Computed values

monoclinic NaMn2FeO6 (C2/m) by r2SCAN+U (remark: the magnetic order is undecided) -> magnetization M 0.10 μ_B/atom
tetragonal V2O5 (vanadium pentoxide) (P4_2/mbc) by r2SCAN+U -> magnetization M 0.00 μ_B/atom
cubic KBaYMoO6 (F-43m) by r2SCAN -> magnetization M 0.00 μ_B/atom
Ti4RhN2 (I4/mmm) by PBEsol -> magnetization M 0.00 μ_B/atom
monoclinic V2Mo3O14 (Pc) by r2SCAN+U -> magnetization M 0.00 μ_B/atom
trigonal Sn2GeTe3 (P3m1) by r2SCAN+rVV10 -> magnetization M 0.00 μ_B/atom
LaAsO (C2/m) by r2SCAN -> magnetization M 0.00 μ_B/atom
ZnSnN2 (P3m1) by HSE06 -> magnetization M 0.00 μ_B/atom